First-principles data

SrNi2F6 (space group P-31m), (11-20) surface, 5.2 Å film by r2SCAN -> ionization energy 6.80 eV
Zn2SnSiN4 (space group No. 82), neutral Zn on the Si site, supercell size: 40 atoms by BLYP+D3 (remark: doubtful: the moment doesn't fit the electron count, so bands are partly filled on this k-mesh) -> net spin moment of the cell 1.293 μB, largest spin moment on one atom 0.155 μB
CaScCuSe3 (space group No. 11), (010)-oriented surface, 7.7 Å slab by HSE06 -> calculated smallest direct gap 2.437 eV
In4GaBAs6 (space group No. 1), Ge replacing B, 1 out of 4 by r2SCAN+D3(BJ)-ATM (remark: doubtful: it includes the strain energy of another functional's geometry) -> substitution energy -1.59 eV
InAl3P4 (space group Pc), neutral P vacancy (site 3 of 4), 32-atom cell by HSE06 -> calculated widest gap near the Fermi level 1.019 eV, calculated gap between filled and empty levels 0.229 eV, net spin moment of the cell 1 μB, largest spin moment on one atom 0.085 μB
LaCu2P2 (space group No. 129), (100)-oriented surface, 4.2 Å slab by PBEsol -> surface energy 0.99 J/m2
Ti4RuCoCu2 (space group P4mm), (110) surface, 4.3 Å film by PBEsol -> mean distance to the nearest neighbour 2.385 Å, distance between the film's outermost nuclei 2.309 Å, shortest distance between two atoms 2.243 Å
Co5GeSi4 (space group No. 83), (110)-oriented surface, 9.1 Å slab by HSE06 -> density of states within about 0.2 eV of the Fermi level 0.201 states/eV per atom
MgTiZn2 (space group No. 123) by TM -> density of states within about 0.4 eV of the Fermi level 0.563 states/eV per atom
orthorhombic LaTiO3, (100)-oriented surface, 11.2 Å slab by r2SCAN -> density of states within about 0.2 eV of the Fermi level 0.425 states/eV per atom
YLu2TaO7 (space group No. 63), Hf replacing Lu, 1 out of 8 by r2SCAN -> calculated widest gap near the Fermi level 2.246 eV, calculated gap between filled and empty levels 1.081 eV
BaNbNiAs2 (space group No. 119) by PBEsol+DMFT -> largest lasting moment of a d shell in the paramagnet 0.270 μB, largest instantaneous moment of a d shell 1.762 μB
Mg5Ga2 (space group C2/c), Zn substituting for Ga, 1 in 8 by PBEsol -> density of states within about 0.4 eV of the Fermi level 0.345 states/eV per atom
Co2Cu5 (space group No. 71) by PET-OMat-S (machine-learned potential) (remark: without LO-TO splitting) -> top optical phonon 255 cm-1
Sc2ZrPd (space group No. 123), (110)-oriented surface, 11.6 Å slab by SevenNet-0 (machine-learned potential) -> surface energy 1.03 J/m2
AlB2-type YB2, Lu replacing Y, 1 out of 8 by MACE-MPA-0 (machine-learned potential) -> substitution energy -0.33 eV
HfZrSSe3 (space group No. 164), neutral S self-interstitial, 48-atom supercell, elemental reference states by rVV10 -> defect formation energy 0.94 eV
Cs2PdTeO6 (space group P-3m1), (11-20) surface, 9.6 Å film by SevenNet-0 (machine-learned potential) -> surface energy 0.18 J/m2
Sc2Rh4ZnIn (space group No. 12) by LDA -> density of states within about 0.4 eV of the Fermi level 0.371 states/eV per atom
ZrTaSn2Se8 (space group No. 10) by r2SCAN+D3(BJ)+SOC -> density of states within about 0.4 eV of the Fermi level 0.225 states/eV per atom
Ti4Al (space group No. 15), Tl replacing Al, 1 out of 6 by r2SCAN (remark: doubtful: the average over energy may be far from the value at the Fermi level itself, and can even change the other way) -> density of states within about 0.4 eV of the Fermi level 1.197 states/eV per atom
LaAg3Al (space group No. 107) by PBEsol (remark: without LO-TO splitting) -> top optical phonon 302 cm-1
MoIr5 (space group No. 12), (100)-oriented surface, 12.2 Å slab by PET-OMAD-S (machine-learned potential) -> surface energy 3.12 J/m2
U2Ru2Sn (space group No. 127), (100)-oriented surface, 11.2 Å slab by PBEsol+SOC -> work function 3.41 eV
La2NiAl4Ge2 (space group No. 139), (101)-oriented surface, 16.6 Å slab by LDA -> density of states within about 0.2 eV of the Fermi level 0.471 states/eV per atom
Ba2SrLu2O5Te (space group No. 139) by PBEsol -> energy of mixing from Sr3Lu2O5Te and Ba3Lu2O5Te in the P4/mmm structure -16.29 meV/atom
ScGaAl, (001) film, about 8 Å thick (on the ordered crystal's own axes), with In for the outermost Ga by PBEsol -> work function 3.68 eV
Ca3MgIn (space group No. 63), (001)-oriented surface, 10.9 Å slab by LDA (remark: doubtful: it includes the strain energy of another functional's geometry) -> surface energy 0.69 J/m2
Na2UI6 (space group R-3) by HSEsol -> largest spin moment on one atom 2.053 μB
Rb5Cl4I (space group No. 139) by SG4 (remark: doubtful: it includes the strain energy of another functional's geometry) -> energy of formation -1.79 eV/atom
ZnBi2F8 (space group No. 12), S replacing F (next to 1 Bi and 1 Zn), 1 out of 32 by r2SCAN -> net spin moment of the cell 1 μB, largest spin moment on one atom 0.641 μB
InGaAl4N2P4 (space group No. 8) by PBEsol -> bulk modulus 103 GPa